Simulation summary

crystal & space group & functional & result & measured \\
\hline
VOsSi & Pnma & r2SCAN & density ρ 10.75 g cm⁻³; energy above the convex hull of competing phases 35 meV atom⁻¹; atomisation energy per atom 6.29 eV atom⁻¹; DOS at E$_F$ 0.32 per eV per atom & - \\
Na$_3$AlF$_6$ (sodium hexafluoroaluminate) & Fm$\bar{3}$m, no. 225 & r2SCAN & density ρ 2.86 g cm⁻³; energy above the convex hull of competing phases 68 meV atom⁻¹; atomisation energy per atom 4.54 eV atom⁻¹ & density = 2.77 g/cm³ (cubic, high-temperature cubic form, X-ray) \\
Cs$_2$LiRuO$_4$ & Cmc2$_1$, no. 36 & r2SCAN & density ρ 4.67 g cm⁻³; atomisation energy per atom 4.08 eV atom⁻¹ & - \\
TaOsSb & F-43m & rev-vdW-DF2 & density ρ 13.72 g cm⁻³; energy above the convex hull of competing phases 10 meV atom⁻¹ & - \\
HfTa2O6F2 & Cmm2 & r2SCAN & density ρ 8.10 g cm⁻³; energy above the convex hull of competing phases 32 meV atom⁻¹; atomisation energy per atom 7.12 eV atom⁻¹ & - \\
U$_4$Si$_3$ & C2/m, no. 12 & r2SCAN & density ρ 13.04 g cm⁻³; atomisation energy per atom 5.46 eV atom⁻¹; DOS at E$_F$ 1.03 per eV per atom & - \\
ScTiRh$_2$ & Fm$\bar{3}$m, no. 225 & r2SCAN & density ρ 7.94 g cm⁻³; energy above the convex hull of competing phases 46 meV atom⁻¹; atomisation energy per atom 5.80 eV atom⁻¹; DOS at E$_F$ 0.92 per eV per atom & - \\
AuCdSn & F$\bar{4}$3m, no. 216 & PBEsol & density ρ 10.32 g cm⁻³; DOS at E$_F$ 0.30 per eV per atom & - \\
ordered K$_{0.5}$Na$_{0.5}$W$_2$O$_6$ & P4/mmm, no. 123 & r2SCAN & density ρ 7.22 g cm⁻³; atomisation energy per atom 6.11 eV atom⁻¹; DOS at E$_F$ 0.15 per eV per atom & - \\
ScTi$_2$H$_4$ & Fd$\bar{3}$m, no. 227 & PBEsol & density ρ 3.62 g cm⁻³; DOS at E$_F$ 0.71 per eV per atom & - \\
TiSBr & F$\bar{4}$3m, no. 216 & rev-vdW-DF2 & density ρ 4.10 g cm⁻³; DOS at E$_F$ 0.22 per eV per atom & - \\
IrPb2 & I4/mcm & r2SCAN & density ρ 15.01 g cm⁻³; atomisation energy per atom 4.11 eV atom⁻¹; DOS at E$_F$ 0.46 per eV per atom & - \\
A15 triniobium aluminide & - & r2SCAN & density ρ 7.29 g cm⁻³; energy above the convex hull of competing phases 37 meV atom⁻¹; atomisation energy per atom 5.95 eV atom⁻¹; DOS at E$_F$ 1.65 per eV per atom & density = 7.3 g/cm³ (A15) \\
ordered W$_{0.5}$Mo$_{0.5}$Cl$_2$F & Cm, no. 8 & r2SCAN+rVV10 & density ρ 4.74 g cm⁻³; energy above the convex hull of competing phases 56 meV atom⁻¹; atomisation energy per atom 4.28 eV atom⁻¹ & - \\
ThFe2Co3 & P6/mmm & r2SCAN & density ρ 9.82 g cm⁻³; energy above the convex hull of competing phases 107 meV atom⁻¹; atomisation energy per atom 5.00 eV atom⁻¹; DOS at E$_F$ 0.57 per eV per atom & - \\
Ag$_2$GaBS$_4$ & I$\bar{4}$, no. 82 & PBE & density ρ 4.59 g cm⁻³; energy above the convex hull of competing phases 28 meV atom⁻¹; atomisation energy per atom 3.65 eV atom⁻¹ & - \\